Simulation summary

NbS2 (niobium(IV) sulfide), two-dimensional (2D) nanosheet, untwisted bilayer, S facing a hollow of the other layer
functional: r2SCAN meta-GGA
electronic DOS in a window of about ±0.2 eV centered on the Fermi energy: 0.843 states/eV per atom

TaS2 (tantalum disulphide), two-dimensional (2D) nanosheet, parallel-stacked bilayer, S on top of Ta
functional: DFT-LDA
electronic DOS in a window of about ±0.2 eV centered on the Fermi energy: 0.703 states/eV per atom